{"compound": "Ca3Sr", "space_group": "#221", "system": "(111) surface, 12.9-Å-thick slab", "method": "DFT (PBEsol)", "work function φ [eV]": 2.89}
{"compound": "Hf3CN2", "space_group": "#71", "system": "(010) surface, 6.9-Å-thick slab", "method": "DFT (PBE)", "work function φ [eV]": 2.49}